- orthorhombic ScOsSi [Pnma, orthorhombic], (101) slab: RPBE adsorption energy of whole N2 in RPBE -0.99 eV